| formula | symmetry | functional | a [Å] | b [Å] | c-axis length [Å] |
|---|---|---|---|---|---|
| Ge3Si2 | Imm2, No. 44 | r²SCAN | 3.939 | 3.941 | 27.86 |